First-principles data

At the r²SCAN+rVV10 with HSE06 band edges level, Pbam Ru5Si3(110) on Pm-3m TlBr(110) (remark: this method failed a lab check: a barrier's change between two metals on one substrate) shows an electron barrier height of -0.00973 eV and a hole barrier height of 1.86 eV.

According to r²SCAN+rVV10 with HSE06 band edges, monolayer SnSe2 on Ag(110) (remark: this method failed a lab check: a barrier's change between two contacts, against spectra) has an electron barrier height of 0.0147 eV and a hole barrier height of 1.42 eV.

At the r²SCAN+rVV10 with HSE06 band edges level, the Re (0001)/monolayer PtSe₂ contact (remark: this method failed a lab check: a barrier's change between two contacts, against spectra) shows an electron barrier height of 1.02 eV and a hole barrier height of 0.718 eV.

At the r²SCAN+rVV10 with HSE06 band edges level, P63/mmc Os(10-11) on P63mc GaN(10-10) (remark: this method failed a lab check: a barrier's change between two metals on one substrate) shows an electron barrier height of 1.18 eV and a hole barrier height of 2.02 eV.

At the r²SCAN+rVV10 with HSE06 band edges level, the interface between Pt (001) and MgGa₂O₄ (001) (spinel type) shows an electron barrier height of 2.19 eV.

At the r²SCAN with hybrid band edges level, a-Mg₂Y₂O₅/4H-SiC (remark: a learned potential made the glass; this method failed a lab check: barrier for electrons) shows a conduction band offset (Mg₂Y₂O₅ relative to 4H-SiC) of 0.00600 eV.

At the r²SCAN+rVV10 with HSE06 band edges level, the interface between Fe (110) and Nb₂O₅ (100) (B-type pentoxide type) shows an electron barrier height of 0.694 eV.

According to r²SCAN with HSE06 band edges, TaB₂ on a CdSe (0001̄) substrate (remark: this method failed a lab check: a barrier's change between two contacts on one III–V crystal; this method failed a lab check: a barrier's change between two nitrides or other such compounds on Si or Ge) has an electron barrier height of 0.493 eV and a hole barrier height of 0.922 eV.

According to r²SCAN with HSE06 band edges, Pd on an AlSb (001) substrate (remark: this method failed a lab check: a barrier's change between two contacts on one III–V crystal; this method failed a lab check: a barrier's change between two nitrides or other such compounds on Si or Ge) has an electron barrier height of 0.774 eV and a hole barrier height of 0.797 eV.

At the r²SCAN+rVV10 with HSE06 band edges level, hexagonal GaN (101̄0) with a cubic LuMg (100) overlayer, coincidence cell 2 (remark: this method failed a lab check: a barrier's change between two metals on one substrate) shows an electron barrier height of 0.394 eV and a hole barrier height of 2.81 eV.

At the r²SCAN with HSE06 band edges level, HfC on ZnS(001) (remark: this method failed a lab check: a barrier's change between two contacts on one III–V crystal; this method failed a lab check: a barrier's change between two nitrides or other such compounds on Si or Ge) shows an electron barrier height of 0.890 eV and a hole barrier height of 2.47 eV.

According to r²SCAN+rVV10 with HSE06 band edges, tetragonal SmSF (001) with a tetragonal NbIr (110) overlayer (remark: this method failed a lab check: a barrier's change between two metals on one substrate; 4f levels left out) has an electron barrier height of 0.0845 eV and a hole barrier height of 1.95 eV.